Calculated properties

## Cl diffusion along the coincidence interface of Cu(111) with Si-terminated 3C-SiC(111), coincidence-site match of 13:9 surface cells, θ = 13.9°, SiC strain -1.4%, -1.4%
PBEsol results
remark: the same calculation in r2SCAN missed its lab check; an idealized interface
segregation energy from its most stable site in bulk Cu (negative if bound): -1.34 eV

## zinc blende SiGe (F-43m, #216), Tc-for-Si substitution, an ordered alloy, charge 0, spin 1/2, about D2d symmetry, nucleus: Tc with 4 Ge at 2.42 to 2.43 Å, part of the defect and with the most spin
HSE06 results
remark: transition-metal guests' couplings missed their lab check; the orbital term is left out, and may be large
principal ⁹⁹Tc hyperfine value (smallest in size): -0.71 MHz
principal ⁹⁹Tc hyperfine value (middle in size): -297 MHz
principal ⁹⁹Tc hyperfine value (largest in size): -297 MHz
core-polarization part of the isotropic ⁹⁹Tc hyperfine coupling: -78.5 MHz

## W_Sc substitutional defect at the Al<sub>3</sub>Sc(111)/Ti(0001) coincidence-lattice interface, interfacial solute density of one atom per 0.87 nm², 1:4 surface cells in coincidence at 0°, titanium layer strained by -1.6% and -1.6%
PBEsol results
remark: the same calculation in r2SCAN missed its lab check; an idealized interface, with no sites tried inside the Ti; the conductor would break within itself first
Rice-Wang change in the work of separation per solute atom (negative if embrittling) (solute on the Al3Sc fracture surface): 0.07 eV

## amorphous phase of GeSe, one H2O molecule, at one cell's bottleneck, in a ring of 8 Ge and 6 Se atoms, centred 2.29 Å from the nearest atom of the undisturbed glass, closest contact O to Ge 2.09 Å
PBE0-D3(BJ) on r2SCAN+rVV10 geometries results
remark: not checked against measurements; a learned potential made the glass; a lower path may be missing
barrier to permeation (highest point of the easiest path through the glass, relative to the free gas): 0.71 eV
barrier to diffusion (highest point of the easiest path through the glass, relative to the lowest site): 1.20 eV

## AlEt3 adsorbed on GaN(0001), with OH on three in four of the top Ga atoms and H2O on the rest, coverage 0.95 per nm², reacted: split into AlC4H11O (with OH from the surface, on O) and C2H5 (on Ga), 1 Al-C bond opened
r2SCAN+rVV10 results
remark: not checked against measurements; the slab has an unscreened polarization field; counts from the monomer, though the vapour can be largely dimers; the surface is metastable, as it has a lower form; other products may be lower
reactive adsorption energy from the gas (negative if exothermic): -1.92 eV

## cyclo[C(CH<sub>3</sub>)CH<sub>2</sub>CH<sub>2</sub>CH<sub>2</sub>CH] surface species on iridium (100)
optB88-vdW//rev-vdW-DF2 results
remark: the same calculation in rev-vdW-DF2 missed its lab check
adsorption energy (negative if bound): -1.75 eV
formation energy (against CH4(g) and H2(g)): 3.50 eV

## pristine C54 TiSi<sub>2</sub>(001), O atom (bonded to C and Si, and to Ti of the surface) of intact adsorbed SiMe3(OMe), coverage = 0.64/nm2
r2SCAN on r2SCAN+rVV10 geometries results
remark: the thin slab distorts; the surface is metastable, as it has a lower form; at best metastable, as a reacted form is lower; a bond of the surface opens
Bader charge of O (ground state): -1.38 e
Bader charge of O (with the core hole, counting its charge): -0.83 e
adsorbate's gain of Bader electrons with the core hole (which overstates the charge transfer): 0.31

## InAl<sub>3</sub>P<sub>4</sub> (P-43m, #215), Mo-for-In substitution, chemically ordered alloy
r2SCAN with HSE06 band edges results
zero phonon line (hole capture at charge 0): 1.51 eV
relaxation energy (hole capture at charge 0): 0.22 eV
mean phonon energy (hole capture at charge 0): 39 meV
lower bound on the Huang Rhys factor (hole capture at charge 0): 5.7
classical barrier to nonradiative capture (hole capture at charge 0): 1.90 eV
emission width at 300 K (hole capture at charge 0): 0.27 eV

## Ni on an Al site at the Σ5 (310)[001] symmetric tilt grain boundary of θ-phase CuAl<sub>2</sub>, one segregated atom for every 0.91 nm² of boundary
RPBE results
remark: not checked against measurements
Rice-Wang change in the work of separation per solute atom (negative if embrittling) (solute at its most stable site on either fracture surface): 0.33 eV

## Ta<sub>4</sub>N<sub>5</sub> (I4/m, #87), Ga diffusing interstitially
RPBE on r2SCAN geometries results
remark: not checked against measurements; a lower path may be missing
migration barrier (along [001]): 3.71 eV
upper bound on the migration barrier (in all three dimensions): 4.43 eV
solution energy at the highest saddle (against bulk Ga): 7.10 eV

## Ru (P63/mmc), randomly placed Ni atoms on Ru sites, 3.1 per 100 lattice sites
PBEsol results
density of states at the Fermi level: 0.88 states/(eV atom)

## gas-phase dissociative ionization e⁻ + HfCl2(OiPr) → HfCl2⁺ + OiPr + 2 e⁻
CCSD(T)//ωB97X-D3(BJ) results
remark: not checked against measurements
thermochemical threshold energy at 0 K: 13.01 eV

## tetragonal (P42/nmc) Hf0.5Zr0.5O2 with Al on 6.25% of the cation sites and H on 3.12% of the anion sites, stress-free, one quasi-random Hf15Zr15Al2O62H2 cell
r2SCAN+rVV10 results
remark: the tetragonal cell is distorted, and is tetragonal only on average; the cell is held, and may deform if free
effective polar phonon frequency: 215 cm-1

## Al at the Si site near the SiO<sub>2</sub>-on-Al<sub>0.25</sub>Ga<sub>0.75</sub>N polar-face interfaces, 2.4 Å deep in a-SiO<sub>2</sub> beyond interface no. 1 (metal-polar Al<sub>0.25</sub>Ga<sub>0.75</sub>N(0001)), site bound to 4 O
TASK results
remark: one site in one model; shallow levels aren't counted
stable charge across the gap of Al0.25Ga0.75N: -1 e

## Heusler Ni<sub>2</sub>HfAl (Fm-3m, #225)
PBEsol + Boltzmann transport results
remark: the same calculation in r2SCAN missed its lab check
phonon-limited resistivity at 295 K: 35.7 μΩ cm
phonon-limited resistivity at 373 K: 45.3 μΩ cm

## interstitial O near the interface of amorphous ZrO2 on amorphous Al2O3, 4.9 Å into the amorphous Al2O3 from interface 1, bonded to 2 Al + 1 O at charge +2, bonded to 4 Al at charge -2
TASK results
remark: one site in one model; a metastable level in HSE06; includes a wider rearrangement of the stack; not converged with the cell's size; the same calculation in HSE06 missed its lab check
transition level above valence band of amorphous ZrO2 (0/-1): 1.27 eV
transition level above valence band of amorphous ZrO2 (-1/-2): 1.08 eV